DFT results

1. P for Si in plane 1 (site 1, with 2 Ti and 3 Si as neighbours) at a contact of amorphous Ti0.50(Si,Ge)0.50 on Si0.5Ge0.5, sample 16: a tunnelling model on r2SCAN (VASP, relaxed) log10 of the contact resistivity in Ω cm² -8.90
2. B for Si in the film (site 7, with 6 Ti and 2 Si as neighbours) at a contact of amorphous Ti0.50Si0.50 on Si, sample 8: a tunnelling model on r2SCAN (VASP, relaxed) log10 of the contact resistivity in Ω cm² -8.77
3. antimony replacing silicon at site 3 (surrounded by 4 Co and 2 Si) in atomic plane 1 of sample 2 of an amorphous Co$_{0.50}$Si$_{0.50}$ contact on silicon: a tunnelling model on HSE06 (VASP, unrelaxed) log10 of the contact resistivity in Ω cm² -8.91
4. selenium replacing silicon at site 4 (surrounded by 2 Ti and 3 Si) in atomic plane 2 of sample 23 of an amorphous Ti$_{0.50}$Si$_{0.50}$ contact on silicon: a tunnelling model on r2SCAN (VASP, relaxed) log10 of the contact resistivity in Ω cm² -9.36